Calculated properties

Task: estimate the HSE06+D3(BJ) result for NbOFBr2 (C2) (remark: doubtful).
Answer: CBM effective mass 5.42 m_e

Q: What does HSE06+D3(BJ) give for Zr₂PtS₃Se₃ (P3m1, No. 156)?
A: The lowest optical phonon frequency at Γ (imaginary shown as negative) is 31.56 1/cm.